Computed values

r2SCAN gives Mo4V5Nb [P4/mmm, no. 123] a L* (CIELAB colour) of 82, an a* of -2, a b* of 3 and a C*ab of 4.